| Crystal | Space group | Method | Remark | Atomic volume [Å^3/atom] |
|---|---|---|---|---|
| Pt₃Ru₂ | No. 166 | MACE-MPA-0 (machine-learned potential) | - | 15.0 |
| O₆Ta₂Ti | No. 8 | MACE-MPA-0 (machine-learned potential) | - | 11.7 |
| Br₄Cl₂LuY | No. 5 | rev-vdW-DF2 | - | 32.5 |
| Cu₃Ni | No. 221 | GGA-PBEsol | - | 11.1 |
| CdPb₃S₅Sn | No. 160 | GGA-PBEsol | - | 24.0 |
| In₂N₃Y | No. 71 | PET-MAD-S 1.6 (machine-learned potential) | - | 13.3 |
| Co2PtNiAl2 | P4mm | r²SCAN | - | 12.0 |
| Ga₂MgTe₄ | No. 121 | MACE-MPA-0 (machine-learned potential) | - | 33.1 |
| CrPd8 | I4/mmm | MACE-MPA-0 (machine-learned potential) | not the ground state | 15.3 |
| BrLaO₄Sb₂ | No. 123 | r²SCAN | - | 17.3 |
| Hf₃LaY₃ | No. 38 | MS0 | - | 27.7 |
| CsPS₃ | No. 71 | HSE06 | - | 33.0 |
| TlNi3O6 | C2/m | r²SCAN | - | 13.3 |
| Al₃CuIr₃ | No. 8 | GGA-PBEsol | - | 13.9 |
| Br₄K₂Te | No. 139 | HSE06 | - | 37.7 |
| Si₆Ti₂V | No. 21 | GGA-PBEsol | - | 13.3 |
| AuKS₃ | No. 15 | HSE06 | - | 29.8 |
| AlCu₈ | No. 139 | r²SCAN+D3(BJ)-ATM | - | 11.6 |
| Cl₄K₂Ni | No. 139 | GGA-PBEsol | doubtful | 24.0 |
| PbGe2Br6 | C2/m | rVV10 | - | 32.1 |
| Hf₃MnSc₃Te₂ | No. 189 | MACE-MPA-0 (machine-learned potential) | - | 21.7 |
| Ti2VSi2Ge | Cmmm | r²SCAN | - | 14.3 |
| Bi₂FeO₆Sn | No. 14 | r²SCAN | - | 13.0 |
| Ni₇Pd₂Rh | No. 5 | MACE-MPA-0 (machine-learned potential) | - | 12.3 |